When InZrSe3 in R-3 is calculated with DFT (r2SCAN), the lightest principal electron mass is 0.47 m0, the splitting between the lowest and next conduction bands at the conduction band minimum is 0.73 eV, the minimum energy separation to the next conduction band for states near the CBM is 0.64 eV, the absolute CBM offset between spin channels is 0.00 eV, the hole effective mass in the lightest direction is 0.30 m0 and the mh* along the heaviest direction is 2.40 m0. We ran DFT (r2SCAN) on Mg2AlO2(BO3) in Pbam and found that its magnetization M is 0.00 μ_B/atom. When the (10-12) surface of Hf3V4N8 in P63/mmc is calculated with DFT (r2SCAN), the surface energy σ is 2.18 J m⁻². When LiB3O5 in P21 is calculated with DFT (r2SCAN), the D_calc is 3.03 g/cc, the energy relative to competing phases is 158 meV/atom and the E_coh is 6.25 eV atom⁻¹. Measurements on LiB3O5 (Pna21) find a density of 2.478 g/cm³ (single crystal). When WRe2N in P3m1 is calculated with DFT (r2SCAN), the E_form is -0.15 eV atom⁻¹. When Ag2InGaTe4 in I-4 is calculated with DFT (r2SCAN), the E_form is -0.36 eV atom⁻¹. We ran r2SCAN+U on Cd3MnO4 in I4/mmm and found that its volume is 12.6 Å^3/atom. We ran r2SCAN+rVV10 on PbAl2P2Te2S8 in P1 and found that its magnetization M is 0.00 μ_B/atom. We ran DFT (r2SCAN) on Ti4SiN3 in P-3m1 and found that its bulk elastic modulus is 233 GPa. When CsReO4 in P21/c is calculated with PBE0, the magnetization M is 0.00 μ_B/atom. When CsTa3Te3 in P21/m is calculated with r2SCAN, from the Fermi surface, the average plasma frequency is 2.01 eV. We ran DFT (r2SCAN) on SnTa2MoTeSe2S3 in P-1 and found that its shear modulus G is 41 GPa and its E is 100 GPa.